Computed values

* C18H12P4 (P-1): rev-vdW-DF2 (remark: doubtful) m_e* 1.53 m_0
* Ge3NiPdRu2Si (Pm): N12 N(E) within ~0.4 eV of E_F 0.394 states/eV per atom
* CoCu3Al4 (P4/mmm): DFT (PBEsol) N(E) within ~0.2 eV of E_F 0.333 states/eV per atom, spin polarisation near the Fermi level -8.26 %, max. atomic spin moment m_s 0.287 μB
* Cl4In2NaTl (P2/m): DFT (PBEsol) average nearest-neighbor distance at the 6-coordinate Na site 2.929 Å
* GeHgPb2Te4 (Cmmm): DFT-LDA formation enthalpy -0.19 eV/atom
* CdCu7 (Fm-3m), +1.5% axial strain in the [001] direction: vdW-DF-cx N(E) within ~0.2 eV of E_F 0.313 states/eV per atom
* PtZrMoSe6 (P3m1): PBEsol+DMFT largest long-lived d-shell local moment in the paramagnetic state 0.502 μB, largest equal-time local magnetic moment of any d shell 1.959 μB, quasiparticle mass renormalisation 1.364
* LaPdPb (P-6m2), on the lattice of LaPdGa: DFT (PBEsol) N(E) within ~0.2 eV of E_F 0.609 states/eV per atom, ⟨v_F⟩ 3.939 10⁵ m/s
* Au6PdTi (C2/m), +1% axial strain in the [100] direction: DFT (PBEsol) atomic volume 16.4 A^3/atom
* PdPtGe (P63mc), +1.2% biaxial strain in the (0001) plane: SCAN calculated band gap E_g 0.00 eV
* Cr4Mo3 (C2/m), +0.75% isotropic strain within the (001) plane: DFT (r2SCAN) reflectance at 589 nm 64.46 %, n at 589 nm 4.255, extinction coefficient at 589 nm 4.502, n at 193 nm 0.803, extinction coefficient at 193 nm 2.897
* C14H8Fe2N6O4S4 (P-1), P = 6 GPa: PBEsol+DMFT largest long-lived d-shell local moment in the paramagnetic state 1.207 μB, largest equal-time local magnetic moment of any d shell 2.009 μB
* Ba2PdRhSn4 (Amm2), +1.5% isotropic strain within the (100) plane: DFT (r2SCAN) E_strained − E_unstrained 2.487 meV atom⁻¹, ⟨σ_∥⟩ (tension positive) 1.015 GPa
* Ag2AuBr2I3 (P-1), lattice parameters set to K2AuI3Br2 values: DFT (r2SCAN) calculated band gap E_g 0.20 eV
* Ag3Nb2Ru (P63/mmc): DFT-LDA (remark: doubtful: it includes the strain energy of another functional's geometry) formation enthalpy 0.47 eV/atom
* Ga2Mn (I4/mmm): WC N(E) within ~0.2 eV of E_F 0.470 states/eV per atom, ⟨v_F⟩ 2.916 10⁵ m/s, spin polarisation near the Fermi level -79.47 %, max. atomic spin moment m_s 0.991 μB